crystal; symmetry; theory; atomic volume [Å³ per atom]
SnAu2Ag; Cmc2_1, No. 36; r2SCAN meta-GGA; 20.0